Calculated properties

r2SCAN+rVV10 gives a 5-layer stack of MoS2 in AbA CaC AbA BaB AcA stacking (sites lettered from the bottom, anions in capitals) (remark: not checked against measurements) a conduction band minimum relative to the vacuum above (at K) of -4.499 eV, a share of the conduction band minimum on layer 1 from the bottom of 0.00 %, a share of the conduction band minimum on layer 2 from the bottom of 100 %, a share of the conduction band minimum on layer 3 from the bottom of 0.00 %, a share of the conduction band minimum on layer 4 from the bottom of 0.00 % and a share of the conduction band minimum on layer 5 from the bottom of 0.00 %.

HSE06 on r2SCAN+rVV10 geometries gives a 5-layer stack of WS2 in AbA BcB AbA BcB CaC stacking (sites lettered from the bottom, anions in capitals) (remark: not checked against measurements) a conduction band minimum relative to the vacuum above (at K) of -3.902 eV, a share of the conduction band minimum on layer 1 from the bottom of 0.00 %, a share of the conduction band minimum on layer 2 from the bottom of 0.00 %, a share of the conduction band minimum on layer 3 from the bottom of 100 %, a share of the conduction band minimum on layer 4 from the bottom of 0.00 % and a share of the conduction band minimum on layer 5 from the bottom of 0.00 %.

HSE06 on r2SCAN+rVV10 geometries gives a 5-layer stack of BN in Ab Ca Ab Bc Ca stacking (sites lettered from the bottom, anions in capitals) (remark: not checked against measurements) a conduction band minimum relative to the vacuum above (at M) of -0.862 eV, a share of the conduction band minimum on layer 1 from the bottom of 1 %, a share of the conduction band minimum on layer 2 from the bottom of 7 %, a share of the conduction band minimum on layer 3 from the bottom of 23 %, a share of the conduction band minimum on layer 4 from the bottom of 40 % and a share of the conduction band minimum on layer 5 from the bottom of 29 %.

r2SCAN+rVV10 gives a nanosheet of WSe2 with 5 layers arranged as AbA BcB AbA BaB AcA (sites lettered from the bottom, anions in capitals) (remark: not checked against measurements) a conduction band minimum relative to the vacuum above (at 0.53 of the way from Γ to K) of -3.862 eV, a share of the conduction band minimum on layer 1 from the bottom of 6 %, a share of the conduction band minimum on layer 2 from the bottom of 16 %, a share of the conduction band minimum on layer 3 from the bottom of 38 %, a share of the conduction band minimum on layer 4 from the bottom of 33 % and a share of the conduction band minimum on layer 5 from the bottom of 8 %.